Computed values

DFT (PBEsol) predicts that RhCo4 (space group I4/m) (remark: doubtful) has a density of states within about 0.2 eV of the Fermi level of 1.294 states/eV per atom and a spin polarisation near the Fermi level of -52.05 %.

DFT (PBE) gives a (100)-oriented film of ordered Hf0.5Zr0.5Si (roughly 11 angstroms thick, using the ordered phase's crystallographic axes, outermost zirconium atoms replaced by tantalum) a density of states within about 0.2 eV of the Fermi level of 0.440 states/eV per atom.

PBE+D3 gives a two-dimensional (2D) nanosheet of ordered CuS0.5Te0.5 (space group P4mm) (2-layer) a density of states within about 0.2 eV of the Fermi level of 0.674 states/eV per atom.

DFT-LDA predicts that the (11-20) surface of γ-MoC (space group P-6m2) (10.2 Å film) has a density of states within about 0.2 eV of the Fermi level of 0.460 states/eV per atom.

DFT-LDA gives a (010) slab of ordered Hf0.5Zr0.5In (space group P21/m) (8.2 Å thick) a density of states within about 0.2 eV of the Fermi level of 0.966 states/eV per atom.

DFT (PBE) predicts that a (100) slab of NbW (space group Cmmm) (6.5 Å thick) has a density of states within about 0.2 eV of the Fermi level of 1.837 states/eV per atom.

revPBE+D3(BJ) gives the (110) surface of Ag (space group Fm-3m) (4.2 Å film) (remark: doubtful) a density of states within about 0.2 eV of the Fermi level of 0.314 states/eV per atom.

DFT-LDA predicts that a (001) slab of TiW2 (space group Fmmm) (13.3 Å thick) has a density of states within about 0.2 eV of the Fermi level of 1.018 states/eV per atom.

DFT (PBEsol) gives a (010) slab of ordered PtGe0.5Si0.5 (space group Pmc21) (18.0 Å thick) (remark: doubtful) a density of states within about 0.2 eV of the Fermi level of 0.374 states/eV per atom.

DFT (PBE) predicts that IrCu (space group P-6m2) has a density of states within about 0.2 eV of the Fermi level of 1.164 states/eV per atom and a mean Fermi velocity of 3.019 10⁵ m/s.

DFT-LDA gives CaBGeP (space group P4/nmm) a density of states within about 0.2 eV of the Fermi level of 0.273 states/eV per atom.

DFT (PBEsol) predicts that a (11-20) slab of PdPtSbBi (space group P3m1) (4.2 Å thick) has a density of states within about 0.2 eV of the Fermi level of 0.476 states/eV per atom.